Computed values

| Formula | Theory | Remark | Distance from the centre of the largest interstitial void to the nearest atomic nucleus [Å] |
|---|---|---|---|
| Σ5 (001) twist grain boundary in CsCl-type IrAl | r2SCAN meta-GGA | a lower structure may exist | 2.10 |
| Σ59 [1$\bar{1}$0](553) STGB in FCC Au | r2SCAN meta-GGA | - | 2.28 |
| Σ65 (11 3 0)[001] symmetric tilt grain boundary in bcc W | r2SCAN meta-GGA | - | 2.32 |
| the Σ39 (752)[-111] symmetric tilt grain boundary in fcc Rh | r2SCAN meta-GGA | - | 2.22 |
| Σ99 (7 7 10)[1-10] symmetric tilt grain boundary in bcc Ta | r2SCAN meta-GGA | may depend on the cell's size | 2.13 |
| bcc Nb Σ3[1$\bar{1}$0](552)/(112) ATGB | r2SCAN meta-GGA | - | 2.12 |
| Σ17 (530)/[001] symmetrical tilt boundary in FCC Al | r2SCAN meta-GGA | - | 2.26 |
| fcc Cu Σ5 (210)[001] symmetric tilt grain boundary | r2SCAN meta-GGA | - | 2.02 |